Computed values

- Cu2Ag3Zn7 [P2/m]: r2SCAN volume-normalized absorption cross section of a small nanosphere in water (400–700 nm) 12 μm²/μm³, volume-normalized absorption cross section of a small nanosphere in water (700–1350 nm) 2.8 μm²/μm³
- CaNiPdAl5 [Imm2]: r2SCAN volume-normalized absorption cross section of a small nanosphere in water (400–700 nm) 15 μm²/μm³, volume-normalized absorption cross section of a small nanosphere in water (700–1350 nm) 5.6 μm²/μm³
- CuGaAl [P42/mmc]: r2SCAN volume-normalized absorption cross section of a small nanosphere in water (400–700 nm) 12 μm²/μm³, volume-normalized absorption cross section of a small nanosphere in water (700–1350 nm) 4.7 μm²/μm³
- Pd8Bi2As [C2/m]: r2SCAN volume-normalized absorption cross section of a small nanosphere in water (400–700 nm) 18 μm²/μm³, volume-normalized absorption cross section of a small nanosphere in water (700–1350 nm) 5.0 μm²/μm³
- Y3PtAl3Si2 [P-62m]: r2SCAN volume-normalized absorption cross section of a small nanosphere in water (400–700 nm) 10 μm²/μm³, volume-normalized absorption cross section of a small nanosphere in water (700–1350 nm) 4.1 μm²/μm³
- Sc3Mg2Ru [Cmmm]: r2SCAN volume-normalized absorption cross section of a small nanosphere in water (400–700 nm) 18 μm²/μm³, volume-normalized absorption cross section of a small nanosphere in water (700–1350 nm) 5.8 μm²/μm³
- Sr3Ag2In3 [Cmcm]: r2SCAN volume-normalized absorption cross section of a small nanosphere in water (400–700 nm) 29 μm²/μm³, volume-normalized absorption cross section of a small nanosphere in water (700–1350 nm) 6.6 μm²/μm³
- Rh3Al [P6_3/mmc]: r2SCAN volume-normalized absorption cross section of a small nanosphere in water (400–700 nm) 12 μm²/μm³, volume-normalized absorption cross section of a small nanosphere in water (700–1350 nm) 2.8 μm²/μm³
- LaRh2Al3 [P6/mmm]: r2SCAN volume-normalized absorption cross section of a small nanosphere in water (400–700 nm) 22 μm²/μm³, volume-normalized absorption cross section of a small nanosphere in water (700–1350 nm) 7.2 μm²/μm³
- ErCuAs2 [P4/nmm]: r2SCAN volume-normalized absorption cross section of a small nanosphere in water (400–700 nm) 16 μm²/μm³, volume-normalized absorption cross section of a small nanosphere in water (700–1350 nm) 6.0 μm²/μm³
- Ni3Bi2 [P-3m1]: r2SCAN+rVV10 volume-normalized absorption cross section of a small nanosphere in water (400–700 nm) 20 μm²/μm³, volume-normalized absorption cross section of a small nanosphere in water (700–1350 nm) 5.9 μm²/μm³
- HfTiAs [I4/mmm]: r2SCAN volume-normalized absorption cross section of a small nanosphere in water (400–700 nm) 15 μm²/μm³, volume-normalized absorption cross section of a small nanosphere in water (700–1350 nm) 5.2 μm²/μm³
- Ca2Au5Ga4 [Fmmm]: r2SCAN volume-normalized absorption cross section of a small nanosphere in water (400–700 nm) 24 μm²/μm³, volume-normalized absorption cross section of a small nanosphere in water (700–1350 nm) 3.8 μm²/μm³
- In5Ga4Sn2 [C2/m]: r2SCAN volume-normalized absorption cross section of a small nanosphere in water (400–700 nm) 5.3 μm²/μm³, volume-normalized absorption cross section of a small nanosphere in water (700–1350 nm) 1.4 μm²/μm³
- W5Mo6Al [Immm]: r2SCAN volume-normalized absorption cross section of a small nanosphere in water (400–700 nm) 9.8 μm²/μm³, volume-normalized absorption cross section of a small nanosphere in water (700–1350 nm) 3.8 μm²/μm³
- Ni6In2AlSn3 [Pmm2]: r2SCAN volume-normalized absorption cross section of a small nanosphere in water (400–700 nm) 22 μm²/μm³, volume-normalized absorption cross section of a small nanosphere in water (700–1350 nm) 4.1 μm²/μm³